compound	symmetry	case	theory	specific surface energy [J/m²]
BaPb4Se5(010) surface	Immm, orthorhombic	film thickness 6.2 Å	DFT-PBEsol	0.20
Fe2Ir	C2/m	(110) surface, 10.5 Å film	SevenNet-0 (machine-learned potential)	2.78